{"compound": "CuNa2H3", "space_group": "Cmce", "system": "copper vacancy defect (v_{Cu}), in equilibrium with the host's decomposition products", "method": "r2SCAN with HSE06 band edges", "remark": "further charges may be stable", "midgap formation energy [eV]": 0.75}